{"compound": "a free-standing (001) film of 6 cation layers cut from polar orthorhombic (Pca21) ZrO2", "system": "polar axis c, in-plane lattice relaxed, with areas as cut, bare, faces named by its polarization as cut", "method": "one-shot HSE06 on r²SCAN+rVV10 orbitals and geometries", "remark": "not checked against measurements; the film left that phase as it relaxed, and what it became depends on the search", "surface excess energy per unit area relative to the parent crystal, averaged over both sides [J m-2]": 0.761, "relative energy with the bulk monoclinic (P21/c) phase set to zero [meV per cation]": 273.6}
{"compound": "Pmn21-HfO2 (polar orthorhombic) as a freestanding (101) slab 6 cation layers thick", "system": "indexed to lattice parameters 3.4, 5.1 and 3.8 Å, each 26 Å² cell with 1 additional F⁻ on the positive surface and an equal number of F on O sites of the negative surface", "method": "PBEsol on r²SCAN+rVV10 geometries", "remark": "not checked against measurements; includes the effect of the field from its faces' net charge; it may have no barrier to the lower form; only metastable", "area-normalized excess energy ΔE/2A (average of both faces, relative to the crystal and free HF and H2O at 0 K) [J m-2]": 1.177, "excess energy over the bulk monoclinic (P21/c) polymorph and free HF and H2O molecules at 0 K [meV per cation]": 435.2}